DFT results

1. Pd2CaP2 [P4/mmm]: LAK formation energy -0.78 eV atom⁻¹
2. TiP2O6F2 [P-3]: rVV10 formation energy -2.66 eV atom⁻¹